Simulation summary

A neutral Si vacancy (site 3 of 3) in a sheet of Si3H (32-atom cell) was studied in vdW-DF2 (remark: doubtful), where its total magnetization of the cell equals 0.147 μ_B and its max. atomic spin moment m<sub>s</sub> equals 0.026 μ_B.

Nb substituting for W in WMoSe3Te in P3m1 (1 in 4) was studied in r2SCAN+rVV10 (remark: doubtful: the moment doesn't fit the electron count, so bands are partly filled on this k-mesh), where its total magnetization of the cell equals 0.625 μ_B and its max. atomic spin moment m<sub>s</sub> equals 0.116 μ_B.

Fe substituting for Pd in PdCd3 in Pm-3m (1 in 8) was studied in GGA-PBEsol (remark: doubtful), where its total magnetization of the cell equals 2.33 μ_B.

A neutral W vacancy defect in a sheet of SeTeW (supercell of 36 atoms) was studied in r²SCAN (remark: doubtful: the moment doesn't fit the electron count, so bands are partly filled on this k-mesh), where its total magnetization of the cell equals 2.5 μ_B and its max. atomic spin moment m<sub>s</sub> equals 0.193 μ_B.